{"formula": "Cs3KPd2H4", "sg": "Amm2", "xc": "GGA-PBEsol", "volume [Å³/atom]": 24.5}
{"formula": "ordered Mg0.25Cd0.25Hg0.5Se", "sg": "P-1, triclinic", "case": "biaxial ε_∥ = -2.4%, (010) plane", "xc": "GGA-PBEsol", "hole mass (harmonic mean over directions) [m_e]": 0.501, "energy relative to the unstrained cell [meV/atom]": 4.729, "mean in-plane stress, positive in tension [GPa]": -1.235}
{"formula": "C2Hf2TiW3", "sg": "P3m1, trigonal", "xc": "HSE", "density of states within about 0.2 eV of the Fermi level [states/eV per atom]": 0.522}
{"formula": "HgTi", "sg": "P4/nmm, tetragonal", "xc": "MN15-L", "density of states within about 0.2 eV of the Fermi level [states/eV per atom]": 0.521, "mean Fermi velocity [10⁵ m/s]": 2.881, "spin polarisation near the Fermi level [%]": 72.95, "largest spin moment on one atom [μB]": 1.540}
{"formula": "Mg2SnSiN4", "sg": "I-42m", "case": "+1% uniaxial strain along [001]", "xc": "GGA-PBEsol", "volume [Å³/atom]": 12.1}
{"formula": "NNa9Te3", "sg": "Pm-3m, cubic", "xc": "HLE17", "calculated smallest direct gap [eV]": 1.326}
{"formula": "In5GaAlP7", "sg": "R3m", "xc": "GGA-PBEsol", "hole mass (harmonic mean over directions) [m_e]": 0.178}
{"formula": "Al4Co3Ir", "sg": "P4/mmm, tetragonal", "xc": "optB88-vdW", "formation energy [eV/atom]": -0.70}
{"formula": "FeNbO6Pb2", "sg": "Fm-3m, cubic", "case": "+2.4% [110] uniaxial strain", "xc": "GGA-PBEsol", "remark": "not the ground state; doubtful: two programs disagree under PBEsol", "density of states within about 0.2 eV of the Fermi level [states/eV per atom]": 0.191}
{"formula": "ordered LiVSe1.5S0.5", "sg": "P3m1, trigonal", "xc": "GGA-PBEsol", "volume [Å³/atom]": 15.9}
{"formula": "ScCrIr6", "sg": "P4/mmm", "xc": "GGA-PBEsol", "formation energy [eV/atom]": -0.41}
{"formula": "C13H6Cl2N3O2", "sg": "P21/c", "case": "-4.5% biaxial strain in the (001) plane", "xc": "r2SCAN+rVV10", "calculated band gap [eV]": 0.88}
{"formula": "Mo2Se4Te2W", "sg": "P3m1, trigonal", "case": "+3.6% strain along the [11-20] axis, no transverse cell relaxation", "xc": "SOGGA", "electron effective mass [m_e]": 0.62}
{"formula": "Nb5Ir7", "sg": "Pmm2", "xc": "mTASK", "remark": "doubtful: the average over energy may be far from the value at the Fermi level itself, and can even change the other way", "density of states within about 0.4 eV of the Fermi level [states/eV per atom]": 0.730}
{"formula": "AgNCO", "sg": "Pm", "xc": "DFT-LDA", "formation energy [eV/atom]": 0.32}
{"formula": "Ag13In3", "sg": "Amm2, orthorhombic", "case": "+2% [100] uniaxial strain", "xc": "HISS", "density of states within about 0.4 eV of the Fermi level [states/eV per atom]": 0.239}
{"formula": "CGa4O4", "sg": "Cmc21, orthorhombic", "xc": "PBEsol+D3(BJ)", "remark": "doubtful: it includes the strain energy of another functional's geometry", "formation energy [eV/atom]": -1.38}
{"formula": "CdHg2S2Se", "sg": "Cmc21, orthorhombic", "case": "under 1.5 GPa", "xc": "HSE", "lattice constant a [Å]": 12.63, "lattice constant b [Å]": 7.289, "lattice constant c [Å]": 6.874, "density [g/cm³]": 6.894, "mean distance to the nearest neighbour [Å]": 2.555, "shortest distance from Se to its first shell of neighbours [Å]": 2.638}
{"formula": "BaBiK", "sg": "F-43m, cubic", "xc": "DFT-LDA", "remark": "doubtful", "mean electronic relative permittivity": 6.908, "long-wavelength refractive index (mean over directions)": 2.628}
{"formula": "Ta3Pd2", "sg": "I4/mmm", "xc": "EAM (force field)", "bulk modulus [GPa]": 171}
{"formula": "Na2NiO4Pd", "sg": "P2/m, monoclinic", "case": "parallel spins", "xc": "HSE", "largest spin moment on one atom [μB]": 1.689}
{"formula": "I6Li2Te", "sg": "R-3, rhombohedral", "xc": "HSE06+D3", "elastic constant C13 [GPa]": 2.89, "elastic constant C33 [GPa]": 10.74, "elastic constant C44 [GPa]": 2.65, "Poisson's ratio (Hill average)": 0.246}
{"formula": "CuGeZn2", "sg": "P63/mmc, hexagonal", "xc": "GGA-PBEsol", "volume [Å³/atom]": 14.9}
{"formula": "CaGaGePd", "sg": "R3m, rhombohedral", "xc": "PET-MAD-S 1.6 (machine-learned potential)", "bulk modulus [GPa]": 70}